Simulation summary

* YbYI5 (C2/m, #12): r2SCAN+rVV10 calculated density 5.20 g/cc, energy above the convex hull of competing phases 3 meV atom⁻¹, cohesive energy (E_coh) 3.65 eV per atom
* GaGe2Sb (Pmma): r2SCAN+rVV10 bulk modulus B_0 60 GPa
* thoreaulite (SnTa2O6): derived from VASP (r2SCAN) and from the RPA on formation and cohesion (on r2SCAN's orbitals) ΔE_f(RPA) − ΔE_f(DFT) 0.06 eV per atom
* Ca4NiO5 (P-3m1, #164): r2SCAN+U calculated density 3.90 g/cc, energy above the convex hull of competing phases 55 meV atom⁻¹
* Mn3FeIr2 (Amm2, #38): r²SCAN largest site-resolved magnetic moment 3.61 μB, magnetization 0.06 T, magnitude of the spin polarisation of the Fermi-level density of states 37 %, ferromagnetic stabilization energy relative to the lowest competing magnetic order -165 meV per magnetic atom
* Ir2WTe6 (P-1, #2): r2SCAN+rVV10 net magnetic moment μ 0.00 Bohr magnetons per atom
* CrP2N5 (Imm2, #44): r2SCAN+rVV10 calculated VBM–CBM gap 0.79 eV
* Cu2RuO4 (P-1, #2): r²SCAN net magnetic moment μ 0.00 Bohr magnetons per atom
* Ti3VN4 (Pm-3m, #221): GGA-PBEsol mean atomic volume 9.1 A^3/atom
* Li4Fe3CoAs4 (P-42m, #111): r2SCAN+DMFT at 600 K with a fixed double counting percentage of magnetic-ion-derived states at the poorer edge of the DMFT gap E_g, reported as 0 if E_g is zero or set by a wide band 0.00 %
* CoGaGe2 (Cmcm, #63): r²SCAN mean atomic volume 16.5 A^3/atom
* LiSrCuO2 (P-1, #2): r²SCAN mean atomic volume 13.7 A^3/atom
* Sc3Sn4B (P-1, #2): r²SCAN (remark: the magnetic order is undecided) largest site-resolved magnetic moment 0.14 μB, magnetization 0.01 T, magnitude of the spin polarisation of the Fermi-level density of states 1 %
* ordered BiSbTe0.5Se2.5 (0 0 1) (P21/m, #11): r2SCAN+rVV10 ionization energy 5.73 eV
* CuAuCrO5 (Pbcm, #57): r2SCAN+U calculated density 5.64 g/cc, energy above the convex hull of competing phases 35 meV atom⁻¹
* CaBeO2 (I-42d): r²SCAN bulk modulus B_0 137 GPa
* Sc4BN5 (Cmcm): r²SCAN formation enthalpy -1.77 eV per atom
* FeZrF6 (P-1, #2): r2SCAN+U net magnetic moment μ 0.00 Bohr magnetons per atom
* orthorhombic beryllium silicon nitride: G0W0 from r2SCAN smallest direct bandgap in single-shot GW (G₀W₀) with spin–orbit effects 7.58 eV, calculated offset of the smallest direct gap above the band gap in G0W0 with SOC 0.18 eV
* ZnCoFe2V2O10 (Pmn21): r2SCAN+U shear modulus 41 GPa, modulus of elasticity in tension 111 GPa
* Ru2WO6 (Pmn21, #31): r2SCAN+U net magnetic moment μ 0.00 Bohr magnetons per atom
* SnPo (1 0 0) (Fm-3m, #225): r2SCAN+rVV10 surface energy σ 0.34 J m⁻²
* ScCrF5 (P-1): r2SCAN+U mean atomic volume 15.0 A^3/atom
* Ti3Mn2 (I4/mmm, #139): r2SCAN+rVV10 formation enthalpy -0.09 eV per atom